Compound; Method; Remark; Result
one H atom captured in an O vacancy in a-InAlZnO_x (In:Al:Zn = 3:1:2); DD-PBE0; "a learned potential made the glass; not checked against measurements; in r2SCAN it would probably ionise first at some sites"; "standard deviation of the easiest single hop's barrier height over sites, for H hopping from metal to metal in charge state +1 0.58 eV; σ of the lowest single-hop energy barrier over sites, metal-bound H → hydroxyl, charge +1 0.41 eV"
interstitial chlorine in amorphous indium zinc oxide (In:Zn = 1:5); DFT-HSE06; "a learned potential made the glass; not checked against measurements; a lower hop is often missed; one hop doesn't show how mobile it is"; σ over sites of the minimum single-hop migration barrier, Cl at q = -1 0.36 eV
substitutional F at the O site in amorphous InGaZnO4 quenched at 270 K/ps; DFT-r2SCAN; "a learned potential made the glass; not checked against measurements; a lower hop is often missed; one hop doesn't show how mobile it is"; σ over sites of the minimum single-hop migration barrier, F at q = +1 0.55 eV
hydrogen interstitial (H_i) in a-In-Ga-Mg-O with In:Ga:Mg = 1:1:1; HISS; "a learned potential made the glass; not checked against measurements; in r2SCAN it would probably ionise first at some sites"; standard deviation of the easiest single hop's barrier height over sites, for H hopping from metal to metal in charge state -1 0.36 eV